Simulation summary

2H-WSe<sub>2</sub>:S (P63/mmc, 6.25% Se-site substitution, [S] = 2.0×10²¹ cm⁻³), bulk layered crystal, periodic array of neutral dopants, at the undoped r2SCAN+rVV10 lattice, no spin-orbit coupling
functional: TASK on r²SCAN+rVV10 geometries
remark: not checked against measurements
band velocity relative to the undoped band's (corrected for the array's band folding, conduction band, at the level that one electron per dopant would reach): 0.99
spectral weight kept by the unfolded band (conduction band, at the level that one electron per dopant would reach): 89 %
share of the band on S (conduction band, at the level that one electron per dopant would reach): 2.2 %
share of the band on the replaced atom before doping (conduction band, at the level that one electron per dopant would reach): 2.3 %

InGaZnO<sub>4</sub> in the R3m structure with 2.78% S occupancy of the O positions (dopant density 1.4×10²¹ cm⁻³), crystal with Ga and Zn in separate layers, periodic array of neutral dopants, site beside 1 Ga and 3 Zn, at the undoped r2SCAN lattice, site symmetry m, no spin-orbit coupling
functional: r²SCAN
remark: not checked against measurements; another form is close in energy, and other methods may prefer it
band velocity relative to the undoped band's (corrected for the array's band folding, conduction band, at the level that one electron per dopant would reach): 1
spectral weight kept by the unfolded band (conduction band, at the level that one electron per dopant would reach): 97 %
share of the band on S (conduction band, at the level that one electron per dopant would reach): 1.5 %
share of the band on the replaced atom before doping (conduction band, at the level that one electron per dopant would reach): 1.2 %

MgZnO2 (Pmc21) with Si on 12.5% of the Zn sites (2.6×10²¹ cm⁻³), ordered alloy, periodic array of neutral dopants, at the undoped r2SCAN lattice, site symmetry m, no spin-orbit coupling
functional: r²SCAN
remark: not checked against measurements; the host is distorted throughout the cell
band velocity relative to the undoped band's (corrected for the array's band folding, conduction band, at the level that one electron per dopant would reach): 0.77
spectral weight kept by the unfolded band (conduction band, at the level that one electron per dopant would reach): 63 %
share of the band on Si (conduction band, at the level that one electron per dopant would reach): 2.6 %
share of the band on the replaced atom before doping (conduction band, at the level that one electron per dopant would reach): 3.9 %

heavily silicon-doped BP (F-43m, 1.3×10²¹ dopant atoms/cm³ on 3.12% of the phosphorus sites), periodic array of neutral dopants, at the undoped r2SCAN lattice, no spin-orbit coupling
functional: r²SCAN
remark: not checked against measurements
band velocity relative to the undoped band's (corrected for the array's band folding, at the Fermi surface): 0.97
spectral weight kept by the unfolded band (at the Fermi surface): 90 %
share of the band on Si (at the Fermi surface): 4.4 %
share of the band on the replaced atom before doping (at the Fermi surface): 1.8 %

Cl-substituted rutile GeO<sub>2</sub> (P42/mnm) ([Cl] = 7.5×10²⁰ cm⁻³, 1.04% of O sites), periodic array of neutral dopants, at the undoped r2SCAN lattice, no spin-orbit coupling
functional: TASK on r²SCAN geometries
remark: not checked against measurements
band velocity relative to the undoped band's (corrected for the array's band folding, at the Fermi surface): 0.97
spectral weight kept by the unfolded band (at the Fermi surface): 96 %
share of the band on Cl (at the Fermi surface): 1.2 %
share of the band on the replaced atom before doping (at the Fermi surface): 0.4 %

Zn2SnO4 (P4122) with Si on 3.12% of the Zn sites (7.7×10²⁰ cm⁻³), periodic array of neutral dopants, site beside 4 O, at the undoped r2SCAN lattice, site symmetry 2, no spin-orbit coupling
functional: LAK on r²SCAN geometries
remark: not checked against measurements; another form is close in energy, and other methods may prefer it
band velocity relative to the undoped band's (corrected for the array's band folding, at the Fermi surface): 0.99
spectral weight kept by the unfolded band (at the Fermi surface): 95 %
share of the band on Si (at the Fermi surface): 0.6 %
share of the band on the replaced atom before doping (at the Fermi surface): 1.0 %

Si-doped MgZnO<sub>2</sub> (Pmc2₁) with 3.12% of the Mg sites replaced by Si (6.6×10²⁰ cm⁻³), ordered alloy, periodic array of neutral dopants, at the undoped r2SCAN lattice, no spin-orbit coupling
functional: r²SCAN
remark: not checked against measurements
band velocity relative to the undoped band's (corrected for the array's band folding, at the Fermi surface): 1
spectral weight kept by the unfolded band (at the Fermi surface): 94 %
share of the band on Si (at the Fermi surface): 0.5 %
share of the band on the replaced atom before doping (at the Fermi surface): 0.3 %

InAlP<sub>2</sub> (P-4m2) with a substitutional Zn concentration of 3.4×10²⁰/cm³ (3.12% of Al lattice sites), ordered alloy, periodic array of neutral dopants, at the undoped r2SCAN lattice, no spin-orbit coupling
functional: r²SCAN
remark: not checked against measurements
band velocity relative to the undoped band's (corrected for the array's band folding, at the Fermi surface): 0.99
spectral weight kept by the unfolded band (at the Fermi surface): 86 %
share of the band on Zn (at the Fermi surface): 1.9 %
share of the band on the replaced atom before doping (at the Fermi surface): 0.2 %

rutile GeO<sub>2</sub> (P42/mnm) doped with F on 3.12% of the O sites (2.2×10²¹ cm⁻³), periodic array of neutral dopants, at the undoped r2SCAN lattice, no spin-orbit coupling
functional: HSE06 on r²SCAN geometries
remark: not checked against measurements
band velocity relative to the undoped band's (corrected for the array's band folding, at the Fermi surface): 1.03
spectral weight kept by the unfolded band (at the Fermi surface): 97 %
share of the band on F (at the Fermi surface): 1.3 %
share of the band on the replaced atom before doping (at the Fermi surface): 1.4 %

wurtzite CdS, space group P6₃mc (No. 186), doped with Cl at 2.78% of the S sites (5.5×10^20 cm^-3), periodic array of neutral dopants, at the undoped r2SCAN+rVV10 lattice, no spin-orbit coupling
functional: LAK on r²SCAN geometries
remark: not checked against measurements
band velocity relative to the undoped band's (corrected for the array's band folding, at the Fermi surface): 0.99
spectral weight kept by the unfolded band (at the Fermi surface): 97 %
share of the band on Cl (at the Fermi surface): 1.6 %
share of the band on the replaced atom before doping (at the Fermi surface): 1.4 %

P-3m1 HfS<sub>2</sub> doped with 3.1×10^20 cm^-3 Nb on Hf sites (2.08% substitution), bulk layered crystal, periodic array of neutral dopants, at the undoped r2SCAN+rVV10 lattice, site symmetry 2/m, no spin-orbit coupling
functional: r²SCAN on r²SCAN+rVV10 geometries
remark: not checked against measurements; another form is close in energy, and other methods may prefer it
band velocity relative to the undoped band's (corrected for the array's band folding, conduction band, at the level that one electron per dopant would reach): 0.99
spectral weight kept by the unfolded band (conduction band, at the level that one electron per dopant would reach): 89 %
share of the band on Nb (conduction band, at the level that one electron per dopant would reach): 3.4 %
share of the band on the replaced atom before doping (conduction band, at the level that one electron per dopant would reach): 1.7 %

β-Ga<sub>2</sub>O<sub>3</sub>:S (C2/m, [S] = 6.3×10²⁰ cm⁻³, on 1.11% of O sites), periodic array of neutral dopants, site beside 3 Ga (1 of them tetrahedral), at the undoped r2SCAN lattice, no spin-orbit coupling
functional: LAK on r²SCAN geometries
remark: not checked against measurements
band velocity relative to the undoped band's (corrected for the array's band folding, conduction band, at the level that one electron per dopant would reach): 1
spectral weight kept by the unfolded band (conduction band, at the level that one electron per dopant would reach): 98 %
share of the band on S (conduction band, at the level that one electron per dopant would reach): 0.8 %
share of the band on the replaced atom before doping (conduction band, at the level that one electron per dopant would reach): 0.5 %

zinc-blende SiC (3C, F-43m) containing 7.6×10²⁰ Se atoms/cm³ in place of 1.56% of the C atoms, periodic array of neutral dopants, at the undoped r2SCAN lattice, no spin-orbit coupling
functional: HSE06 on r²SCAN geometries
remark: not checked against measurements
band velocity relative to the undoped band's (corrected for the array's band folding, at the Fermi surface): 1.03
spectral weight kept by the unfolded band (at the Fermi surface): 77 %
share of the band on Se (at the Fermi surface): 2.9 %
share of the band on the replaced atom before doping (at the Fermi surface): 0.4 %

anatase TiO<sub>2</sub> (I41/amd) doped with W on 3.12% of the Ti sites (9.1×10²⁰ cm⁻³), periodic array of neutral dopants, at the undoped r2SCAN lattice, no spin-orbit coupling
functional: TASK on r²SCAN geometries
remark: not checked against measurements
band velocity relative to the undoped band's (corrected for the array's band folding, at the Fermi surface): 0.99
spectral weight kept by the unfolded band (at the Fermi surface): 95 %
share of the band on W (at the Fermi surface): 8.3 %
share of the band on the replaced atom before doping (at the Fermi surface): 3.0 %

Ce-doped In<sub>2</sub>O<sub>3</sub> (Ia-3, 6.25% of In sites substituted, 1.9×10²¹ cm⁻³), periodic array of neutral dopants, site beside 6 O, at the undoped r2SCAN lattice, site symmetry 2, no spin-orbit coupling
functional: TASK on r²SCAN geometries
remark: not checked against measurements; another form is close in energy, and other methods may prefer it; dopant states pin the Fermi level, so the carrier count is an estimate
band velocity relative to the undoped band's (corrected for the array's band folding, conduction band, at the level that 0.5 electrons per dopant would reach): 0.94
spectral weight kept by the unfolded band (conduction band, at the level that 0.5 electrons per dopant would reach): 85 %
share of the band on Ce (conduction band, at the level that 0.5 electrons per dopant would reach): 7.2 %
share of the band on the replaced atom before doping (conduction band, at the level that 0.5 electrons per dopant would reach): 3.5 %

Cl-doped MgZnO<sub>2</sub> (Pmc2₁), 6.25% Cl_O, 2.6×10²¹ cm⁻³, ordered alloy, periodic array of neutral dopants, site beside 2 Mg and 2 Zn, at the undoped r2SCAN lattice, site symmetry m, no spin-orbit coupling
functional: HSE06 on r²SCAN geometries
remark: not checked against measurements; another form is close in energy, and other methods may prefer it
band velocity relative to the undoped band's (corrected for the array's band folding, at the Fermi surface): 1.04
spectral weight kept by the unfolded band (at the Fermi surface): 95 %
share of the band on Cl (at the Fermi surface): 3.2 %
share of the band on the replaced atom before doping (at the Fermi surface): 3.6 %

Be-doped SiGe (F-43m, 7.3×10²⁰ cm⁻³, 3.12% of Si sites substituted), ordered alloy, periodic array of neutral dopants, at the undoped r2SCAN lattice, no spin-orbit coupling
functional: HSE06 on r²SCAN geometries
remark: not checked against measurements
band velocity relative to the undoped band's (corrected for the array's band folding, at the Fermi surface): 1.01
spectral weight kept by the unfolded band (at the Fermi surface): 83 %
share of the band on Be (at the Fermi surface): 4.6 %
share of the band on the replaced atom before doping (at the Fermi surface): 1.3 %

GaP (F-43m) with Zn on 6.25% of the Ga sites (1.5×10²¹ cm⁻³), periodic array of neutral dopants, at the undoped r2SCAN lattice, no spin-orbit coupling
functional: LAK on r²SCAN geometries
remark: not checked against measurements
band velocity relative to the undoped band's (corrected for the array's band folding, at the Fermi surface): 0.98
spectral weight kept by the unfolded band (at the Fermi surface): 85 %
share of the band on Zn (at the Fermi surface): 5.4 %
share of the band on the replaced atom before doping (at the Fermi surface): 1.7 %

hexagonal ZnO (P63mc) in which Nb substitutes for 1.39% of the Zn (dopant concentration 5.9×10²⁰ cm⁻³), periodic array of neutral dopants, at the undoped r2SCAN lattice, site symmetry m, no spin-orbit coupling
functional: LAK on r²SCAN geometries
remark: not checked against measurements; another form is close in energy, and other methods may prefer it
band velocity relative to the undoped band's (corrected for the array's band folding, at the Fermi surface): 0.98
spectral weight kept by the unfolded band (at the Fermi surface): 96 %
share of the band on Nb (at the Fermi surface): 1.2 %
share of the band on the replaced atom before doping (at the Fermi surface): 0.6 %

Te-doped AlSb (F-43m, 5.4×10²⁰ cm⁻³, 3.12% of Sb sites substituted), periodic array of neutral dopants, at the undoped r2SCAN+rVV10 lattice, no spin-orbit coupling
functional: HSE06 on r²SCAN geometries
remark: not checked against measurements
band velocity relative to the undoped band's (corrected for the array's band folding, at the Fermi surface): 0.99
spectral weight kept by the unfolded band (at the Fermi surface): 92 %
share of the band on Te (at the Fermi surface): 3.9 %
share of the band on the replaced atom before doping (at the Fermi surface): 1.7 %

heavily germanium-doped GaSb (F-43m, 1.1×10²¹ dopant atoms/cm³ on 6.25% of the gallium sites), periodic array of neutral dopants, at the undoped r2SCAN+rVV10 lattice, no spin-orbit coupling
functional: LAK on r²SCAN geometries
remark: not checked against measurements; the mass is rough, as the band is strongly mixed
band velocity relative to the undoped band's (corrected for the array's band folding, at the Fermi surface): 0.99

heavily germanium-doped BAs (F-43m, 1.1×10²¹ dopant atoms/cm³ on 3.12% of the boron sites), periodic array of neutral dopants, at the undoped r2SCAN lattice, no spin-orbit coupling
functional: HSE06 on r²SCAN geometries
remark: not checked against measurements
band velocity relative to the undoped band's (corrected for the array's band folding, at the Fermi surface): 1.02
spectral weight kept by the unfolded band (at the Fermi surface): 83 %
share of the band on Ge (at the Fermi surface): 8.4 %
share of the band on the replaced atom before doping (at the Fermi surface): 1.4 %

α-Ga<sub>2</sub>O<sub>3</sub> (R-3c) doped with Ge on 3.12% of the Ga sites (1.3×10²¹ cm⁻³), periodic array of neutral dopants, at the undoped r2SCAN lattice, no spin-orbit coupling
functional: r²SCAN
remark: not checked against measurements
band velocity relative to the undoped band's (corrected for the array's band folding, at the Fermi surface): 1
spectral weight kept by the unfolded band (at the Fermi surface): 95 %
share of the band on Ge (at the Fermi surface): 5.4 %
share of the band on the replaced atom before doping (at the Fermi surface): 1.6 %

anatase TiO<sub>2</sub> (I41/amd) doped with Hf on 3.12% of the Ti sites (9.1×10²⁰ cm⁻³), periodic array of neutral dopants, at the undoped r2SCAN lattice, no spin-orbit coupling
functional: LAK on r²SCAN geometries
remark: not checked against measurements
band velocity relative to the undoped band's (corrected for the array's band folding, conduction band, at the level that one electron per dopant would reach): 1
spectral weight kept by the unfolded band (conduction band, at the level that one electron per dopant would reach): 95 %
share of the band on Hf (conduction band, at the level that one electron per dopant would reach): 0.4 %
share of the band on the replaced atom before doping (conduction band, at the level that one electron per dopant would reach): 3.0 %

rhombohedral (R3m) InGaZnO<sub>4</sub> in which 4% of the Zn is replaced by Si ([Si] = 4.9×10²⁰ cm⁻³), crystal with Ga and Zn in separate layers, periodic array of neutral dopants, at the undoped r2SCAN lattice, site symmetry m, no spin-orbit coupling
functional: r²SCAN
remark: not checked against measurements
band velocity relative to the undoped band's (corrected for the array's band folding, at the Fermi surface): 0.99
spectral weight kept by the unfolded band (at the Fermi surface): 96 %
share of the band on Si (at the Fermi surface): 0.1 %
share of the band on the replaced atom before doping (at the Fermi surface): 0.3 %

InAlP<sub>2</sub>, P-4m2 phase, with 3.12% of P replaced by C (6.8 × 10^20 cm^-3), ordered alloy, periodic array of neutral dopants, at the undoped r2SCAN lattice, no spin-orbit coupling
functional: HSE06 on r²SCAN geometries
remark: not checked against measurements
band velocity relative to the undoped band's (corrected for the array's band folding, at the Fermi surface): 1
spectral weight kept by the unfolded band (at the Fermi surface): 98 %
share of the band on C (at the Fermi surface): 2.4 %
share of the band on the replaced atom before doping (at the Fermi surface): 2.4 %

rutile GeO<sub>2</sub> (P42/mnm) doped with Cl on 3.12% of the O sites (2.2×10²¹ cm⁻³), periodic array of neutral dopants, at the undoped r2SCAN lattice, no spin-orbit coupling
functional: r²SCAN
remark: not checked against measurements
band velocity relative to the undoped band's (corrected for the array's band folding, at the Fermi surface): 0.92
spectral weight kept by the unfolded band (at the Fermi surface): 93 %
share of the band on Cl (at the Fermi surface): 2.9 %
share of the band on the replaced atom before doping (at the Fermi surface): 1.5 %

Mo-substituted Zn<sub>2</sub>SnO<sub>4</sub> (P<sub>4122</sub>) (6.25% Sn-site substitution, [Mo] = 7.7×10²⁰ cm⁻³), periodic array of neutral dopants, at the undoped r2SCAN lattice, no spin-orbit coupling
functional: TASK on r²SCAN geometries
remark: not checked against measurements
band velocity relative to the undoped band's (corrected for the array's band folding, conduction band, at the level that one electron per dopant would reach): 0.98
spectral weight kept by the unfolded band (conduction band, at the level that one electron per dopant would reach): 96 %
share of the band on Mo (conduction band, at the level that one electron per dopant would reach): 0.8 %
share of the band on the replaced atom before doping (conduction band, at the level that one electron per dopant would reach): 1.5 %

2H-MoTe<sub>2</sub>:Ta (P63/mmc, [Ta] = 5.4×10²⁰ cm⁻³, 4.17% of Mo sites), bulk layered crystal, periodic array of neutral dopants, at the undoped r2SCAN+rVV10 lattice, no spin-orbit coupling
functional: HSE06 on r²SCAN+rVV10 geometries
remark: not checked against measurements
band velocity relative to the undoped band's (corrected for the array's band folding, at the Fermi surface): 0.94
spectral weight kept by the unfolded band (at the Fermi surface): 76 %
share of the band on Ta (at the Fermi surface): 4.6 %
share of the band on the replaced atom before doping (at the Fermi surface): 2.9 %

Al-doped MgZnO<sub>2</sub> (Pmc2₁), 6.25% Al_Mg, 1.3×10²¹ cm⁻³, ordered alloy, periodic array of neutral dopants, at the undoped r2SCAN lattice, no spin-orbit coupling
functional: r²SCAN
remark: not checked against measurements
band velocity relative to the undoped band's (corrected for the array's band folding, at the Fermi surface): 1
spectral weight kept by the unfolded band (at the Fermi surface): 98 %
share of the band on Al (at the Fermi surface): 1.0 %
share of the band on the replaced atom before doping (at the Fermi surface): 0.6 %

rhombohedral (R3m) InGaZnO<sub>4</sub> in which 6.25% of the Ga is replaced by Sc ([Sc] = 7.7×10²⁰ cm⁻³), crystal with Ga and Zn in separate layers, periodic array of neutral dopants, at the undoped r2SCAN lattice, no spin-orbit coupling
functional: r²SCAN
remark: not checked against measurements
band velocity relative to the undoped band's (corrected for the array's band folding, conduction band, at the level that one electron per dopant would reach): 0.98
spectral weight kept by the unfolded band (conduction band, at the level that one electron per dopant would reach): 98 %
share of the band on Sc (conduction band, at the level that one electron per dopant would reach): 0.4 %
share of the band on the replaced atom before doping (conduction band, at the level that one electron per dopant would reach): 1.0 %

Pb-doped GaAs (F-43m, 3.4×10²⁰ cm⁻³, 1.56% of Ga sites substituted), periodic array of neutral dopants, at the undoped r2SCAN lattice, no spin-orbit coupling
functional: TASK on r²SCAN geometries
remark: not checked against measurements
band velocity relative to the undoped band's (corrected for the array's band folding, conduction band, at the level that one electron per dopant would reach): 0.98
spectral weight kept by the unfolded band (conduction band, at the level that one electron per dopant would reach): 87 %
share of the band on Pb (conduction band, at the level that one electron per dopant would reach): 0.5 %
share of the band on the replaced atom before doping (conduction band, at the level that one electron per dopant would reach): 1.0 %